optB88-vdW gives cubic TiNiPtAl (No. 216) (at 8 GPa) a density of states within about 0.2 eV of the Fermi energy of 0.844 states/eV per atom and an average electron speed at the Fermi level of 2.913 10⁵ m/s.